DFT results

formula	space group	theory	result
LaMgPdCu intermetallic	R3m, no. 160	r²SCAN	absolute value of eQV_zz/h at the magnesium nucleus 13.0 MHz; frequency of the uppermost Mg NQR line 3.91 MHz; main component V_zz of the EFG tensor at Pd 9.03 ×10²¹ V/m²; (V_xx − V_yy)/V_zz at the Pd site 0.00; absolute value of eQV_zz/h at the palladium nucleus 144 MHz; frequency of the uppermost Pd NQR line 43.2 MHz
Cu14ZnAl intermetallic	Amm2, no. 38	r²SCAN	3d orbital population per Cu atom (occupied states) 9.8; occupied Cu 3d band center relative to the Fermi level -3.13 eV; 3d orbital population per Zn atom (occupied states) 10; occupied Zn 3d band center relative to the Fermi level -7.93 eV; 3p orbital population per Al atom (occupied states) 3.0; occupied Al 3p band center relative to the Fermi level -4.23 eV
cobalt nickel silicide Co2NiSi2	Pmma, no. 51	r²SCAN	3d orbital population per Co atom (occupied states) 8.0; occupied Co 3d band center relative to the Fermi level -2.22 eV; 3d orbital population per Ni atom (occupied states) 8.9; occupied Ni 3d band center relative to the Fermi level -2.15 eV; 3p orbital population per Si atom (occupied states) 2.9; occupied Si 3p band center relative to the Fermi level -4.45 eV
barium platinum boride Ba3Pt7B2	R-3m, no. 166	r²SCAN	formation energy -0.76 eV atom⁻¹
U2RhSi3	P6/mmm	r²SCAN	3p orbital population per Si atom (occupied states) 2.7; occupied Si 3p band center relative to the Fermi level -3.57 eV
Ba2InGaO5	Imma	r²SCAN shifted to the HSE06 gap	E_onset (direct absorption, α = 1/μm) 3.75 eV; calculated absorption onset relative to the band gap 0.84 eV; E_onset (direct absorption, α = 10/μm) 4.84 eV; direct-transition absorption coefficient α(589 nm) 0.00 per μm; photovoltaic efficiency limit of a 0.5 μm film from direct optical transitions 0.3 %
Ba3CuIn	C2/m	r²SCAN	net magnetic moment μ 0.04 μ_B/atom
Ca6N3H2Br	P-3m1, no. 164	r²SCAN + SOC	VB spin splitting 0.00 meV; spin-splitting parameter α of the valence band 0.00 eV Å; spin splitting Δ_CB 0.00 meV; spin-splitting parameter α of the conduction band 0.00 eV Å
manganese cobalt ruthenium germanide MnCoRuGe	F-43m, no. 216	r²SCAN	average Bader volume of Mn 10.0 Å^3; average Bader volume of Co 11.5 Å^3; average Bader volume of Ru 16.3 Å^3; average Bader volume of Ge 13.2 Å^3
Ca6Ag5Al intermetallic	Immm, no. 71	r²SCAN	avg. Bader charge (Ca) 1.33 e; avg. Bader charge (Ag) -1.32 e; avg. Bader charge (Al) -1.39 e
Zr3PdGa3 intermetallic	C2/m, no. 12	r²SCAN	second-order elastic constant C11 219 GPa; second-order elastic constant C12 107 GPa; second-order elastic constant C13 81.8 GPa; second-order elastic constant C22 172 GPa; second-order elastic constant C23 106 GPa; second-order elastic constant C33 200 GPa
Ni3Cu2Ga2 intermetallic	C2/m, no. 12	r²SCAN	σ_abs/V for a small spherical nanoparticle in water at λ = 400–700 nm 22 μm²/μm³; σ_abs/V for a small spherical nanoparticle in water at λ = 700–1350 nm 4.6 μm²/μm³